Computed values

Crystal & System & Functional & Remark & IR intensity per cell with the field normal to the surface [km/mol] \\
\hline
α-cristobalite SiO$_{2}$(101) with a single-silanol density of 4.9 nm⁻² & band of the O-H stretch of hydrogen-bonded OH bonded to Si (one mode per cell) at the reacting site after the step O-H* + RuCp2 → O-Ru(C5H5)* + CpH, slab model with a cell area of 1.6 nm² & rev-vdW-DF2 & not checked against measurements; the product may have lower forms & 20 \\
(2×1) reconstruction of clean Si(001) & band of the twist of SiH2 bonded to C and Si (mixed with the rock of CH3 bonded to Si; one mode per cell) at the reacting site after the step SiH3CH3(g) → SiH2CH3* + H* (at the two atoms of one dimer (bare Si and bare Si)), slab model with a cell area of 2.4 nm² & r2SCAN+rVV10 & not checked against measurements; this method's intensities are noisy on Si and Ge, and weak ones by twofold or more; the product may have lower forms & 0.1 \\